First-principles data

When Cu5La6Sb8(1 2 0) (space group P2221) is calculated with r2SCAN, the workfunction is 3.92 eV.
When CsSbS2 (space group C2/c) is calculated with HSE06, the calculated direct gap E_g^dir is 2.55 eV and the calculated E_g^SOC is 2.50 eV.
We ran vdW-DF3-opt2 on SnPbSeS (space group Cm) and found that its volume is 26.8 A^3/atom.
We ran r2SCAN on Ir8Ti2CsSb2 (space group Amm2) and found that its volume is 22.1 A^3/atom.
When Ti2PbO6 (space group C2/m) is calculated with r2SCAN+U, the volume is 12.1 A^3/atom.
When Ti3Ta2Re4Pd (space group P4/mmm) is calculated with r2SCAN, the volume is 15.6 A^3/atom.
We ran r2SCAN on antiferroelectric orthorhombic lead hafnate and found that its STH level depth is 1.11 eV and its self-trapping energy of the hole polaron is 0.22 eV.
We ran r2SCAN+rVV10 on NaGe10MoTe8Se4 (space group P3m1) and found that its calculated density is 5.89 g/cc, its E_compound − E_competing phases is 97 meV/atom and its E_coh per atom is 3.44 eV atom⁻¹.
We ran r2SCAN on a helium interstitial in TaCe6N8 (space group Fm-3m) and found that its binding energy of a single interstitial He atom is -0.29 eV, its volume occupied by a single inserted He atom is 1.0 Å3 and its net cell magnetic moment change ΔM for one added He atom is 0.06 Bohr magnetons.
We ran r2SCAN on GaBe2PN4 (space group I-4) (spin polarization neglected) and found that its calculated density is 4.22 g/cc and its E_coh per atom is 5.14 eV atom⁻¹.
When VCr2Li3O6 (space group C2/m) is calculated with r2SCAN+U (remark: the magnetic order is undecided), the largest atomic magnetic moment is 2.42 Bohr magnetons, the spontaneous magnetization is 0.44 T and the E(lowest non-FM order) − E(FM) is -50 meV per magnetic atom.
When SnB2O4 (space group Pbcn) is calculated with HSE06, the E_form is -2.10 eV atom⁻¹.